Calculated properties

r²SCAN gives Mo2Al3 (space group I4/mmm) (at 1.5 GPa) a volumetric change of -0.961 %.
SevenNet-0 (machine-learned potential) gives HfPtNi2Al4 (space group R3m) an average volume per atom of 14.7 Å³ per atom.
PET-OMat-S (machine-learned potential) gives Nb$_3$TaAsP$_3$ (space group Cm) an average volume per atom of 16.5 Å³ per atom.
PBEsol+DMFT gives C$_4$H$_{12}$Br$_4$CuN$_2$ (space group C2/c) (P = 12 GPa) a maximum dynamically screened moment of a d shell in the paramagnetic state of 0.075 μ_B, a largest equal-time local magnetic moment of any d shell of 0.353 μ_B and a QP mass enhancement of 1.024.
PBEsol gives GaZn$_2$La$_4$ (space group R$\bar{3}$m) an E$_{form}$ of -0.25 eV atom⁻¹.
LDA predicts that rhombohedral Cr₃GaHfSe₈ (space group R3m) (parallel magnetic moments) has a theoretical VBM–CBM gap of 0.00 eV.
PBEsol predicts that Ni$_3$Ba$_2$O$_5$ (space group Cmmm) has an average volume per atom of 14.1 Å³ per atom.
PBEsol gives KVCl6 (space group F-43m) (+1% uniaxial strain along [111]) an average volume per atom of 27.6 Å³ per atom.
QSGW gives PF$_3$ (space group Ama2) (+1.5% isotropic strain within the (100) plane) a theoretical minimum vertical band gap of 11.63 eV.
r²SCAN predicts that CaFeO2 (space group P4/mmm) (at 4 GPa) has a net magnetization of 0.87 μB per atom.
r2SCAN0 gives C$_2$N$_2$O (space group Pbca) a theoretical minimum vertical band gap of 7.770 eV.
When Al (Fm-3m) is measured, the bulk modulus is 77 GPa (fcc). r²SCAN gives fcc Al a bulk elastic modulus of 93 GPa.